Computed values

Formula & Symmetry & Case & Method & Remark & Result \\
\hline
tetragonal intermetallic RhAl3 & P42/mnm & - & MS0 & - & density of states within about 0.4 eV of the Fermi level 0.214 states/eV per atom \\
CrPt2Ni & P4/mmm & - & DFT-LDA & - & density of states within about 0.4 eV of the Fermi level 1.227 states/eV per atom; spin polarisation near the Fermi level 62.03 %; largest spin moment on one atom 2.645 μB \\
Cu2Al5 & R-3m & Sn substituting for Al (next to 12 Al), 1 in 35 & DFT (PBEsol) & - & density of states within about 0.4 eV of the Fermi level 0.359 states/eV per atom \\
tetragonal intermetallic Ag3Cu3Sn2 & P4mm & substitutional Al on the Sn site (next to 4 Ag and 8 Cu), on 1 of 8 sublattice sites & DFT (r2SCAN) & - & density of states within about 0.4 eV of the Fermi level 0.256 states/eV per atom \\
tetragonal intermetallic MgRu2Al3 & P4/mmm & substitutional Ca on the Mg site, on 1 of 9 sublattice sites & hybrid DFT (HSE06) & doubtful & density of states within about 0.4 eV of the Fermi level 0.165 states/eV per atom \\
hexagonal titanium silver carbide Ti4AgC3 & P63/mmc & substitutional Au on the Ag site, with 25% gold & DFT (PBEsol) & - & density of states within about 0.4 eV of the Fermi level 0.453 states/eV per atom \\
monoclinic zirconium niobium carbide Zr5NbC6 & C2/m & substitutional N on the C site (site 2 of 2), on 1 of 18 sublattice sites & N12 & - & density of states within about 0.4 eV of the Fermi level 0.237 states/eV per atom \\
hexagonal As1 Ge3 La1 Rh6 & P-6m2 & - & rev-vdW-DF2 & - & density of states within about 0.4 eV of the Fermi level 0.407 states/eV per atom \\
BaPtIn3 & P4/nmm & - & DFT (r2SCAN) & - & density of states within about 0.4 eV of the Fermi level 0.468 states/eV per atom \\
monoclinic Ge3 Si10 Sn3 & Cm & neutral Sn vacancy (next to 3 Ge and 1 Sn), 32-atom host supercell & DFT (PBEsol) & - & density of states within about 0.4 eV of the Fermi level 0.196 states/eV per atom \\
trigonal intermetallic Co3Pd2Ni3 & P3m1 & - & mTASK & - & density of states within about 0.4 eV of the Fermi level 0.907 states/eV per atom; spin polarisation near the Fermi level -70.59 %; largest spin moment on one atom 2.114 μB \\
monoclinic intermetallic Au3Cu12Zn10Ag2 & C2/m & closely spaced impurity pair & hybrid DFT (HSE06) & doubtful & density of states within about 0.4 eV of the Fermi level 0.262 states/eV per atom \\